According to rev-vdW-DF2, the reaction CHCHCCH(O)CH2CH2CC* → CHCHCCH(O)CH2CHCC* + H* on Rh(100) has a breaking C-H bond distance at the TS of 1.73 Å, an absolute value of the transition-state imaginary frequency, frozen slab of 832 cm-1, a net Bader charge on the adsorbate in the activated complex of -1.24 e and a zero-point vibrational energy correction to the forward reaction barrier of -0.23 eV.

At the rev-vdW-DF2 level, the reaction CH2CHCHC* → CHCHCHC* + H* on Ir(100) shows a breaking C-H bond distance at the TS of 1.52 Å, an absolute value of the transition-state imaginary frequency, frozen slab of 781 cm-1, a net Bader charge on the adsorbate in the activated complex of -0.53 e and a zero-point vibrational energy correction to the forward reaction barrier of -0.11 eV.